Calculated properties

Task: estimate the DFT-LDA result for neutral P_Sb in InAlPSb (No. 11) (relative to the pure elements, supercell of 32 atoms) (remark: doubtful: it includes the strain energy of another functional's geometry).
Answer: E_form 0.04 eV

Task: estimate the PET-OMAD-S (machine-learned potential) result for neutral Y_Pt (site 4 of 4) in CaY3Pt8 (No. 156) (relative to the pure elements, supercell of 36 atoms).
Answer: E_form 0.90 eV

Task: estimate the N12 result for a neutral Pt vacancy in PtAs (P-3m1) (36-atom cell, As-rich) (remark: doubtful: it includes the strain energy of another functional's geometry).
Answer: E_form 1.73 eV

Task: estimate the r2SCAN meta-GGA result for neutral P_B in LaCo2BP (No. 107) (relative to the pure elements, supercell of 25 atoms).
Answer: E_form -1.13 eV